{"compound": "ordered Ba1.5Ca0.5SbO3", "space_group": "P-3m1, trigonal", "method": "r2SCAN", "interband ε2 at 0.5 eV": 10, "interband ε2 at 0.75 eV": 7.3, "interband ε2 at 1 eV": 2.5, "interband ε2 at 1.25 eV": 1.0, "interband ε2 at 1.5 eV": 1.6, "interband ε2 at 2 eV": 3.3}
{"compound": "AgCa2Pt", "space_group": "P2_1/m, monoclinic", "method": "r2SCAN", "interband ε2 at 0.5 eV": 35, "interband ε2 at 0.75 eV": 21, "interband ε2 at 1 eV": 15, "interband ε2 at 1.25 eV": 14, "interband ε2 at 1.5 eV": 18, "interband ε2 at 2 eV": 16}